amorphous InGaZnO4 of low density (4.75 g/cm³), Zn atom (bonded to 4 O; 2.93 Å from the defect) at interstitial H (charge -1; as a hydroxyl; nearest metals Ga at 2.3 Å, Zn at 2.4 Å, In at 2.6 Å, Zn at 2.9 Å and In at 3.0 Å)
functional: r²SCAN
remark: not checked against measurements; a learned potential made the glass; metals trap two of the electrons, and in HSE06 such forms are almost never as stable as charge +1; without the cell's charged background, about 0.2 eV higher per unit of positive charge; with the core hole its sign may differ
initial-state ΔBE(Zn 1s) vs. the Zn mean in the defect-free film: -0.48 eV
initial-state Zn 1s core-level binding energy shift relative to the same atom in the defect-free structure: -0.20 eV